orthorhombic HfSnO$_4$ (space group No. 65), external pressure of 2.5 GPa / PET-MAD-S 1.6+D3(BJ) (machine-learned potential) / atomic volume: 12 Å3/atom
LiAu2Sn (space group Fm-3m) / HISS+SOC / atomic volume: 18 Å3/atom